Relaxed structures from a DFT study of Si at the coincidence interface of Mo(110) with N-terminated WC-type TaN(0001)

They can include metastable forms and reference structures, such as a clean host or a free molecule. Learned potentials proposed many of the starting structures, and made any amorphous part.

A periodic cell (Mo88N56SiTa42), relaxed in r2SCAN with the first 43 atoms held:
187
Lattice="0 7.7175 0 -13.6428 0 0 0.6107 1.8029 22.695" pbc="T T T"
Ta -2.503 2.002 19.205
Ta -5.38 2.527 19.199
Ta -0.578 4.255 19.222
Ta -3.467 4.739 19.202
Ta -6.343 5.292 19.223
Ta -1.54 6.986 19.209
Ta -4.421 7.488 19.194
Ta -7.311 8.058 19.226
Ta 0.396 9.234 19.241
Ta -8.296 3.112 19.259
Ta -11.268 3.704 19.316
Ta -9.288 5.874 19.284
Ta -12.262 6.477 19.276
Ta -10.272 8.638 19.3
N -6.949 1.996 20.497
N -7.91 4.771 20.52
N -5.987 6.945 20.514
N -8.869 7.511 20.513
N -9.873 2.564 20.58
N -13.005 3.226 20.629
N -2.207 3.646 20.614
N -5.044 4.138 20.58
N -0.305 5.943 20.621
N -3.147 6.373 20.606
N -12.034 8.201 20.637
N -1.248 8.647 20.626
N -4.09 9.1 20.596
N -10.993 5.407 20.696
Mo -2.553 1.939 22.058
Mo -5.4 2.187 22.071
Mo -0.736 4.326 22.074
Mo -3.5 4.634 22.053
Mo -12.505 6.724 22.143
Mo -1.613 6.983 22.061
Mo -4.436 7.294 22.051
Mo 0.211 9.377 22.099
Mo -10.798 1.793 22.237
Mo -8.129 2.03 22.219
Mo -9.119 4.539 22.16
Mo -6.352 4.677 22.176
Mo -9.86 7.12 22.222
Mo -7.203 7.239 22.205
Mo -11.783 4.179 22.285
Mo -2.368 1.381 1.635
Mo -7.847 1.466 1.626
Mo -5.086 1.46 1.613
Mo -5.999 4.038 1.613
Mo -3.268 3.989 1.61
Mo -1.45 6.483 1.643
Mo -6.913 6.613 1.629
Mo -4.18 6.589 1.602
Mo -11.487 3.91 1.747
Mo -0.551 3.885 1.682
Mo -8.777 4.011 1.659
Mo -12.41 6.451 1.741
Mo -9.671 6.562 1.738
Mo -13.312 1.295 1.757
Mo -10.584 1.375 1.764
Mo -9.644 2.653 3.941
Mo -6.919 2.698 3.885
Mo -4.194 2.7 3.865
Mo -1.485 2.686 3.909
Mo -13.303 5.234 3.939
Mo -7.821 5.251 3.901
Mo -5.103 5.283 3.871
Mo -2.386 5.261 3.878
Mo -8.73 7.808 3.932
Mo -3.285 7.836 3.875
Mo -0.571 7.819 3.924
Mo -6.001 7.851 3.881
Mo -12.409 2.665 3.978
Mo -10.559 5.225 3.955
Mo -11.479 7.799 3.973
Mo -7.817 1.342 6.129
Mo -5.104 1.352 6.074
Mo -2.377 1.386 6.12
Mo -8.739 3.918 6.141
Mo -6.007 3.921 6.087
Mo -3.292 3.945 6.1
Mo -9.647 6.488 6.15
Mo -6.905 6.491 6.122
Mo -4.179 6.492 6.112
Mo -1.462 6.542 6.118
Mo -13.308 1.386 6.173
Mo -10.567 1.357 6.16
Mo -11.475 3.932 6.165
Mo -0.588 3.983 6.176
Mo -12.388 6.525 6.174
Mo -6.931 2.54 8.337
Mo -4.193 2.622 8.291
Mo -7.832 5.108 8.326
Si -2.28 5.312 8.28
Mo -8.739 7.676 8.341
Mo -3.271 7.829 8.295
Mo -9.634 2.55 8.36
Mo -12.363 2.629 8.417
Mo -1.476 2.749 8.396
Mo -10.538 5.137 8.388
Mo -13.248 5.246 8.413
Mo -5.072 5.153 8.376
Mo -11.435 7.745 8.407
Mo -6.009 7.704 8.36
Mo -0.569 7.848 8.408
Mo -10.284 1.04 10.638
Mo -13.176 1.405 10.624
Mo -2.478 1.806 10.619
Mo -5.401 2.641 10.634
Mo -8.35 3.286 10.639
Mo -11.25 3.746 10.639
Mo -0.523 4.094 10.599
Mo -3.386 4.766 10.575
Mo -6.386 5.447 10.638
Mo -9.323 6.035 10.638
Mo -12.216 6.444 10.634
Mo -1.488 6.849 10.624
Mo -7.377 8.234 10.646
Mo -4.414 7.546 10.651
N -4.146 1.484 12.034
N -12.886 3.124 12.035
N -2.173 3.626 12.012
N -5.106 4.274 12.016
N -3.153 6.405 12.015
N -1.178 8.578 12.03
N -7.074 2.117 12.059
N -9.964 2.656 12.065
N -8.039 4.879 12.063
N -10.93 5.386 12.064
N -0.202 5.852 12.053
N -6.11 7.058 12.057
N -9.002 7.632 12.067
N -11.899 8.111 12.064
Ta -2.499 2.003 13.439
Ta -5.429 2.6 13.448
Ta -0.548 4.214 13.449
Ta -3.471 4.766 13.429
Ta -13.213 1.471 13.462
Ta -8.352 3.181 13.474
Ta -11.268 3.708 13.476
Ta -6.401 5.368 13.455
Ta -9.324 5.932 13.478
Ta -12.241 6.447 13.472
Ta -1.52 6.961 13.451
Ta -4.457 7.542 13.45
Ta -7.38 8.137 13.469
Ta -10.297 8.682 13.48
N -4.118 1.472 14.884
N -7.047 2.049 14.909
N -9.971 2.603 14.932
N -12.885 3.133 14.911
N -2.168 3.669 14.879
N -5.092 4.236 14.886
N -8.022 4.81 14.919
N -10.942 5.351 14.931
N -0.216 5.881 14.902
N -3.142 6.423 14.881
N -6.071 7.001 14.9
N -8.999 7.566 14.927
N -11.912 8.101 14.923
N -1.19 8.631 14.89
Ta -2.49 2.015 16.322
Ta -5.415 2.57 16.326
Ta -0.542 4.231 16.34
Ta -3.465 4.769 16.318
Ta -6.391 5.33 16.339
Ta -1.516 6.98 16.331
Ta -4.439 7.525 16.321
Ta 0.432 1.481 16.355
Ta -8.343 3.136 16.366
Ta -11.265 3.692 16.387
Ta -9.318 5.894 16.379
Ta -12.238 6.445 16.373
Ta -7.368 8.092 16.35
Ta -10.293 8.654 16.384
N -4.103 1.448 17.747
N -3.135 6.411 17.75
N -7.028 2.014 17.767
N -9.965 2.582 17.826
N -12.89 3.149 17.804
N -2.167 3.666 17.759
N -5.076 4.205 17.754
N -8.007 4.777 17.788
N -10.945 5.343 17.837
N -0.221 5.895 17.785
N -6.048 6.964 17.757
N -8.988 7.535 17.803
N -11.919 8.108 17.817
N -1.194 8.64 17.77

A periodic cell (Mo88N56SiTa42), relaxed in r2SCAN with the first 43 atoms held:
187
Lattice="0 7.7175 0 -13.6428 0 0 0.6107 1.8029 22.695" pbc="T T T"
Ta -2.503 2.002 19.205
Ta -5.38 2.527 19.199
Ta -0.578 4.255 19.222
Ta -3.467 4.739 19.202
Ta -6.343 5.292 19.223
Ta -1.54 6.986 19.209
Ta -4.421 7.488 19.194
Ta -7.311 8.058 19.226
Ta 0.396 9.234 19.241
Ta -8.296 3.112 19.259
Ta -11.268 3.704 19.316
Ta -9.288 5.874 19.284
Ta -12.262 6.477 19.276
Ta -10.272 8.638 19.3
N -6.949 1.996 20.497
N -7.91 4.771 20.52
N -5.987 6.945 20.514
N -8.869 7.511 20.513
N -9.873 2.564 20.58
N -13.005 3.226 20.629
N -2.207 3.646 20.614
N -5.044 4.138 20.58
N -0.305 5.943 20.621
N -3.147 6.373 20.606
N -12.034 8.201 20.637
N -1.248 8.647 20.626
N -4.09 9.1 20.596
N -10.993 5.407 20.696
Mo -2.553 1.939 22.058
Mo -5.4 2.187 22.071
Mo -0.736 4.326 22.074
Mo -3.5 4.634 22.053
Mo -12.505 6.724 22.143
Mo -1.613 6.983 22.061
Mo -4.436 7.294 22.051
Mo 0.211 9.377 22.099
Mo -10.798 1.793 22.237
Mo -8.129 2.03 22.219
Mo -9.119 4.539 22.16
Mo -6.352 4.677 22.176
Mo -9.86 7.12 22.222
Mo -7.203 7.239 22.205
Mo -11.783 4.179 22.285
Mo -2.372 1.396 1.629
Mo -7.853 1.476 1.627
Mo -5.092 1.476 1.613
Mo -3.275 4.003 1.613
Mo -6.007 4.052 1.609
Mo -1.458 6.498 1.645
Mo -6.917 6.624 1.635
Mo -4.186 6.606 1.602
Mo -11.491 3.918 1.746
Mo -0.553 3.899 1.681
Mo -8.78 4.02 1.659
Mo -12.411 6.461 1.736
Mo -9.677 6.568 1.734
Mo -13.318 1.306 1.757
Mo -10.584 1.385 1.768
Mo -9.646 2.678 3.939
Mo -6.928 2.728 3.88
Mo -4.207 2.733 3.862
Mo -1.492 2.714 3.909
Mo -13.308 5.258 3.941
Mo -7.829 5.286 3.898
Mo -5.112 5.309 3.871
Mo -2.396 5.29 3.886
Mo -8.736 7.837 3.932
Mo -0.579 7.84 3.929
Mo -6.021 7.886 3.871
Mo -3.311 7.874 3.883
Mo -12.403 2.681 3.969
Mo -10.552 5.247 3.961
Mo -11.478 7.82 3.973
Mo -7.83 1.377 6.142
Mo -5.141 1.42 6.106
Mo -2.381 1.424 6.104
Mo -6.025 3.96 6.09
Mo -3.294 4 6.099
Mo -6.916 6.526 6.11
Mo -4.209 6.559 6.091
Mo -1.482 6.579 6.124
Mo -13.315 1.426 6.171
Mo -10.571 1.385 6.154
Mo -8.721 3.94 6.155
Mo -11.486 3.974 6.166
Mo -0.578 4.003 6.156
Mo -9.65 6.532 6.154
Mo -12.399 6.553 6.171
Mo -4.198 2.706 8.272
Mo -7.847 5.154 8.346
Mo -5.14 5.202 8.337
Mo -8.727 7.744 8.338
Mo -3.287 7.918 8.298
Mo -9.636 2.603 8.354
Si -6.943 2.573 8.355
Mo -12.357 2.674 8.41
Mo -1.488 2.803 8.392
Mo -10.536 5.188 8.376
Mo -13.279 5.294 8.412
Mo -2.384 5.374 8.359
Mo -6.027 7.719 8.364
Mo -11.442 7.785 8.403
Mo -0.554 7.913 8.408
Mo -10.258 1.029 10.645
Mo -13.17 1.424 10.624
Mo -2.455 1.814 10.615
Mo -5.428 2.601 10.597
Mo -8.309 3.223 10.626
Mo -11.233 3.75 10.635
Mo -0.491 4.105 10.616
Mo -3.401 4.602 10.621
Mo -9.314 6.005 10.638
Mo -12.208 6.445 10.635
Mo -1.469 6.799 10.605
Mo -4.378 7.474 10.63
Mo -6.375 5.411 10.653
Mo -7.368 8.183 10.661
N -4.139 1.445 12.001
N -2.139 3.596 12.023
N -5.12 4.222 12.031
N -3.132 6.355 12.002
N -1.166 8.575 12.037
N -7.071 2.076 12.073
N -9.945 2.649 12.055
N -12.857 3.114 12.06
N -8.034 4.845 12.051
N -10.921 5.377 12.063
N -0.189 5.839 12.051
N -6.104 7.018 12.056
N -8.998 7.608 12.068
N -11.888 8.107 12.063
Ta -2.491 1.981 13.437
Ta -5.425 2.573 13.444
Ta -3.467 4.742 13.436
Ta -1.512 6.947 13.443
Ta -4.447 7.516 13.439
Ta -13.202 1.46 13.463
Ta -8.344 3.159 13.474
Ta -11.256 3.696 13.477
Ta -0.532 4.201 13.454
Ta -6.4 5.342 13.461
Ta -9.315 5.915 13.477
Ta -12.229 6.439 13.472
Ta -7.373 8.113 13.474
Ta -10.285 8.669 13.481
N -4.114 1.454 14.877
N -7.041 2.032 14.91
N -9.963 2.592 14.932
N -12.876 3.123 14.915
N -2.16 3.654 14.882
N -5.088 4.216 14.886
N -8.018 4.793 14.92
N -10.935 5.341 14.931
N -0.208 5.871 14.902
N -3.137 6.41 14.876
N -6.064 6.982 14.898
N -8.993 7.551 14.928
N -11.905 8.092 14.924
N -1.185 8.62 14.889
Ta -2.486 2.005 16.321
Ta -5.411 2.557 16.326
Ta -0.538 4.223 16.342
Ta -3.461 4.758 16.319
Ta -6.387 5.318 16.34
Ta -1.512 6.972 16.329
Ta -4.435 7.514 16.318
Ta 0.436 1.473 16.356
Ta -8.339 3.126 16.367
Ta -11.26 3.684 16.388
Ta -9.314 5.885 16.379
Ta -12.233 6.438 16.373
Ta -7.363 8.08 16.352
Ta -10.288 8.645 16.385
N -4.101 1.442 17.746
N -3.133 6.406 17.749
N -7.025 2.008 17.767
N -9.963 2.577 17.826
N -12.887 3.145 17.805
N -2.165 3.661 17.759
N -5.074 4.199 17.754
N -8.005 4.771 17.789
N -10.943 5.338 17.837
N -0.219 5.892 17.785
N -6.045 6.958 17.756
N -8.986 7.529 17.803
N -11.916 8.104 17.817
N -1.192 8.635 17.769

A periodic cell (Mo88N56SiTa42), relaxed in r2SCAN with the first 43 atoms held:
187
Lattice="0 7.7175 0 -13.6428 0 0 0.6107 1.8029 22.695" pbc="T T T"
Ta -2.503 2.002 19.205
Ta -5.38 2.527 19.199
Ta -0.578 4.255 19.222
Ta -3.467 4.739 19.202
Ta -6.343 5.292 19.223
Ta -1.54 6.986 19.209
Ta -4.421 7.488 19.194
Ta -7.311 8.058 19.226
Ta 0.396 9.234 19.241
Ta -8.296 3.112 19.259
Ta -11.268 3.704 19.316
Ta -9.288 5.874 19.284
Ta -12.262 6.477 19.276
Ta -10.272 8.638 19.3
N -6.949 1.996 20.497
N -7.91 4.771 20.52
N -5.987 6.945 20.514
N -8.869 7.511 20.513
N -9.873 2.564 20.58
N -13.005 3.226 20.629
N -2.207 3.646 20.614
N -5.044 4.138 20.58
N -0.305 5.943 20.621
N -3.147 6.373 20.606
N -12.034 8.201 20.637
N -1.248 8.647 20.626
N -4.09 9.1 20.596
N -10.993 5.407 20.696
Mo -2.553 1.939 22.058
Mo -5.4 2.187 22.071
Mo -0.736 4.326 22.074
Mo -3.5 4.634 22.053
Mo -12.505 6.724 22.143
Mo -1.613 6.983 22.061
Mo -4.436 7.294 22.051
Mo 0.211 9.377 22.099
Mo -10.798 1.793 22.237
Mo -8.129 2.03 22.219
Mo -9.119 4.539 22.16
Mo -6.352 4.677 22.176
Mo -9.86 7.12 22.222
Mo -7.203 7.239 22.205
Mo -11.783 4.179 22.285
Mo -2.363 1.392 1.634
Mo -7.848 1.477 1.621
Mo -5.084 1.476 1.611
Mo -3.264 4.003 1.609
Mo -6.001 4.053 1.604
Mo -1.449 6.497 1.645
Mo -6.913 6.627 1.626
Mo -4.176 6.602 1.602
Mo -11.49 3.921 1.746
Mo -0.547 3.899 1.684
Mo -8.778 4.021 1.658
Mo -12.409 6.462 1.738
Mo -9.675 6.573 1.737
Mo -13.312 1.306 1.76
Mo -10.584 1.386 1.764
Mo -9.64 2.68 3.935
Mo -6.92 2.732 3.873
Mo -4.191 2.738 3.855
Mo -1.48 2.714 3.914
Mo -7.822 5.282 3.89
Mo -5.095 5.313 3.862
Mo -2.376 5.293 3.894
Mo -8.734 7.836 3.927
Mo -0.566 7.843 3.939
Mo -6.007 7.888 3.862
Mo -3.282 7.869 3.876
Mo -12.393 2.682 3.98
Mo -10.557 5.248 3.953
Mo -13.299 5.257 3.953
Mo -11.474 7.818 3.976
Mo -7.812 1.375 6.122
Mo -5.098 1.415 6.07
Mo -2.37 1.443 6.11
Mo -8.737 3.944 6.134
Mo -6.007 3.969 6.063
Mo -3.273 4.012 6.106
Mo -9.639 6.517 6.141
Mo -6.907 6.534 6.092
Mo -4.19 6.57 6.091
Mo -13.299 1.423 6.181
Mo -10.564 1.37 6.171
Mo -11.471 3.962 6.176
Mo -0.556 4.017 6.181
Mo -12.388 6.553 6.193
Mo -1.462 6.582 6.151
Mo -6.923 2.586 8.342
Mo -4.182 2.753 8.276
Mo -7.819 5.134 8.316
Mo -5.107 5.247 8.311
Mo -8.721 7.705 8.335
Mo -3.284 7.954 8.323
Mo -9.62 2.559 8.355
Mo -12.346 2.67 8.423
Mo -1.46 2.828 8.405
Mo -10.503 5.143 8.395
Mo -2.367 5.406 8.384
Mo -11.432 7.765 8.419
Mo -6.017 7.767 8.353
Mo -0.578 7.948 8.416
Mo -13.231 5.312 8.499
Mo -10.266 1.045 10.646
Mo -13.18 1.401 10.634
Mo -2.433 1.807 10.619
Mo -5.353 2.578 10.626
Mo -8.347 3.259 10.639
Mo -11.247 3.705 10.619
Mo -0.496 4.082 10.629
Mo -3.412 4.589 10.632
Mo -6.365 5.414 10.636
Mo -9.256 6.036 10.616
Si -11.915 6.375 10.558
Mo -1.435 6.817 10.636
Mo -4.356 7.406 10.633
Mo -7.358 8.22 10.642
N -4.118 1.413 12.01
N -2.143 3.587 12.039
N -5.117 4.229 12.032
N -10.973 5.423 12.011
N -3.123 6.345 12.019
N -1.158 8.56 12.039
N -7.069 2.091 12.063
N -9.957 2.65 12.062
N -12.865 3.109 12.065
N -8.035 4.861 12.059
N -0.257 5.826 12.138
N -6.098 7.025 12.051
N -8.986 7.628 12.065
N -11.885 8.127 12.11
Ta -2.494 1.975 13.446
Ta -5.424 2.569 13.447
Ta -3.474 4.735 13.447
Ta -12.257 6.445 13.44
Ta -4.446 7.508 13.444
Ta -13.2 1.461 13.469
Ta -8.351 3.169 13.472
Ta -11.265 3.707 13.467
Ta -0.547 4.197 13.469
Ta -6.403 5.347 13.456
Ta -9.326 5.924 13.464
Ta -1.521 6.936 13.461
Ta -7.374 8.12 13.466
Ta -10.294 8.674 13.481
N -4.117 1.451 14.882
N -7.045 2.034 14.907
N -9.969 2.598 14.929
N -12.876 3.124 14.92
N -2.165 3.649 14.893
N -5.095 4.215 14.89
N -8.023 4.8 14.914
N -10.944 5.35 14.915
N -0.214 5.868 14.914
N -3.143 6.406 14.887
N -6.069 6.983 14.898
N -8.996 7.554 14.924
N -11.909 8.093 14.926
N -1.186 8.619 14.9
Ta -2.489 2.003 16.326
Ta -5.415 2.557 16.326
Ta -0.54 4.222 16.347
Ta -3.465 4.756 16.324
Ta -6.392 5.319 16.339
Ta -1.515 6.971 16.335
Ta -4.439 7.513 16.321
Ta -7.367 8.082 16.349
Ta 0.435 1.474 16.358
Ta -8.343 3.129 16.365
Ta -11.262 3.688 16.383
Ta -9.318 5.888 16.372
Ta -12.236 6.44 16.366
Ta -10.291 8.647 16.383
N -4.104 1.441 17.748
N -7.028 2.008 17.767
N -9.964 2.579 17.825
N -12.886 3.146 17.807
N -2.167 3.66 17.762
N -5.078 4.199 17.755
N -8.008 4.773 17.787
N -10.944 5.34 17.834
N -0.218 5.892 17.787
N -3.135 6.406 17.752
N -6.048 6.958 17.756
N -8.988 7.53 17.801
N -11.917 8.103 17.816
N -1.193 8.635 17.773

A periodic cell (Mo89N56SiTa42), relaxed in r2SCAN with the first 43 atoms held:
188
Lattice="0 7.7175 0 -13.6428 0 0 0.6107 1.8029 22.695" pbc="T T T"
Ta -2.503 2.002 19.205
Ta -5.38 2.527 19.199
Ta -0.578 4.255 19.222
Ta -3.467 4.739 19.202
Ta -6.343 5.292 19.223
Ta -1.54 6.986 19.209
Ta -4.421 7.488 19.194
Ta -7.311 8.058 19.226
Ta 0.396 9.234 19.241
Ta -8.296 3.112 19.259
Ta -11.268 3.704 19.316
Ta -9.288 5.874 19.284
Ta -12.262 6.477 19.276
Ta -10.272 8.638 19.3
N -6.949 1.996 20.497
N -7.91 4.771 20.52
N -5.987 6.945 20.514
N -8.869 7.511 20.513
N -9.873 2.564 20.58
N -13.005 3.226 20.629
N -2.207 3.646 20.614
N -5.044 4.138 20.58
N -0.305 5.943 20.621
N -3.147 6.373 20.606
N -12.034 8.201 20.637
N -1.248 8.647 20.626
N -4.09 9.1 20.596
N -10.993 5.407 20.696
Mo -2.553 1.939 22.058
Mo -5.4 2.187 22.071
Mo -0.736 4.326 22.074
Mo -3.5 4.634 22.053
Mo -12.505 6.724 22.143
Mo -1.613 6.983 22.061
Mo -4.436 7.294 22.051
Mo 0.211 9.377 22.099
Mo -10.798 1.793 22.237
Mo -8.129 2.03 22.219
Mo -9.119 4.539 22.16
Mo -6.352 4.677 22.176
Mo -9.86 7.12 22.222
Mo -7.203 7.239 22.205
Mo -11.783 4.179 22.285
Mo -2.377 1.405 1.629
Mo -7.857 1.485 1.619
Mo -5.09 1.484 1.608
Mo -8.787 4.027 1.65
Mo -3.274 4.011 1.61
Mo -6.007 4.062 1.602
Mo -1.461 6.508 1.637
Mo -6.92 6.636 1.618
Mo -4.184 6.609 1.606
Mo -11.502 3.928 1.741
Mo -0.563 3.908 1.679
Mo -12.424 6.472 1.732
Mo -9.684 6.578 1.729
Mo -13.328 1.316 1.756
Mo -10.597 1.392 1.755
Mo -9.67 2.701 3.921
Mo -6.938 2.75 3.862
Mo -4.216 2.746 3.853
Mo -1.505 2.721 3.914
Mo -13.33 5.27 3.933
Mo -10.584 5.266 3.935
Mo -7.842 5.3 3.881
Mo -5.118 5.331 3.853
Mo -2.406 5.293 3.889
Mo -8.754 7.858 3.912
Mo -6.027 7.903 3.851
Mo -3.305 7.875 3.869
Mo -0.598 7.85 3.93
Mo -12.424 2.692 3.959
Mo -11.499 7.832 3.958
Mo -10.599 1.4 6.143
Mo -7.863 1.407 6.085
Mo -5.124 1.449 6.071
Mo -2.407 1.472 6.123
Mo -8.765 3.979 6.103
Mo -6.031 4.007 6.071
Mo -3.313 4.046 6.112
Mo -9.685 6.537 6.123
Mo -6.943 6.572 6.09
Mo -4.219 6.607 6.091
Mo -1.497 6.603 6.133
Mo -13.327 1.427 6.16
Mo -11.509 3.983 6.151
Mo -0.593 4.017 6.157
Mo -12.418 6.561 6.166
Mo -9.708 2.596 8.308
Mo -6.968 2.683 8.27
Mo -4.222 2.778 8.35
Mo -7.888 5.196 8.307
Mo -5.15 5.34 8.315
Mo -8.783 7.737 8.338
Mo -6.062 7.876 8.275
Mo -12.398 2.673 8.409
Mo -1.471 2.765 8.4
Mo -10.571 5.17 8.377
Mo -13.302 5.289 8.412
Mo -2.389 5.349 8.383
Mo -11.467 7.768 8.405
Mo -3.294 7.919 8.352
Mo -0.572 7.892 8.418
Si -7.697 1.274 10.258
Mo -5.111 1.53 10.426
Mo -6.01 4.104 10.463
Mo -3.326 4.189 10.507
Mo -6.909 6.597 10.503
Mo -4.222 6.739 10.459
Mo -10.329 1.079 10.648
Mo -13.176 1.398 10.646
Mo -2.426 1.666 10.623
Mo -8.632 3.493 10.562
Mo -0.503 4.101 10.646
Mo -9.526 6.089 10.631
Mo -1.455 6.769 10.644
Mo -11.334 3.748 10.655
Mo -12.259 6.442 10.66
N -7.101 2.05 11.968
N -10.026 2.657 12.086
N -12.87 3.097 12.086
N -2.081 3.589 12.107
N -8.101 4.88 12.086
N -10.988 5.369 12.108
N -0.178 5.825 12.087
N -9.098 7.578 12.136
N -11.907 8.098 12.085
N -1.123 8.553 12.084
N -4.008 1.452 12.186
N -4.975 4.226 12.187
N -3.04 6.39 12.16
N -5.957 6.989 12.197
Ta -5.386 2.563 13.402
Ta -8.341 3.161 13.432
Ta -6.364 5.326 13.42
Ta -7.368 8.097 13.384
Ta -13.19 1.451 13.495
Ta -2.439 1.977 13.479
Ta -11.269 3.695 13.507
Ta -0.512 4.19 13.49
Ta -3.403 4.739 13.46
Ta -9.336 5.914 13.49
Ta -12.235 6.434 13.507
Ta -1.474 6.938 13.487
Ta -4.379 7.511 13.45
Ta -10.297 8.664 13.493
N -4.096 1.454 14.898
N -7.035 2.019 14.863
N -9.953 2.591 14.935
N -12.863 3.116 14.946
N -2.134 3.646 14.921
N -5.075 4.205 14.889
N -8.011 4.785 14.906
N -0.191 5.861 14.942
N -3.11 6.403 14.913
N -6.056 6.969 14.89
N -8.984 7.551 14.922
N -11.895 8.089 14.949
N -1.16 8.611 14.931
N -10.931 5.338 14.954
Ta -2.479 2.001 16.339
Ta -5.407 2.552 16.308
Ta -8.327 3.121 16.347
Ta -3.455 4.753 16.328
Ta -6.381 5.313 16.323
Ta -4.431 7.51 16.319
Ta -7.354 8.076 16.32
Ta -13.195 1.469 16.375
Ta -11.248 3.681 16.4
Ta -0.527 4.218 16.363
Ta -9.302 5.882 16.378
Ta -12.222 6.435 16.391
Ta -1.503 6.967 16.351
Ta -10.274 8.643 16.388
N -4.103 1.44 17.75
N -7.022 2.003 17.758
N -9.952 2.575 17.828
N -12.879 3.144 17.816
N -2.162 3.659 17.77
N -5.075 4.195 17.753
N -7.999 4.767 17.785
N -10.934 5.337 17.844
N -0.212 5.89 17.798
N -3.132 6.404 17.758
N -6.046 6.956 17.751
N -8.976 7.528 17.801
N -11.907 8.103 17.826
N -1.187 8.634 17.782
